DFT results

## Mo3Nb2Ta(110) slab [P4/mmm], 9.0 Å thick film
r²SCAN+SOC results
density of electronic states g(E) within roughly 0.2 eV on either side of the Fermi level: 0.845 states/eV per atom

## Cd4S3Se [Pmn21], Al substituting for Cd (site 1 of 3), 1 in 16
DFT-HSE06 results
remark: doubtful: it includes the strain energy of another functional's geometry
substitution energy: 0.31 eV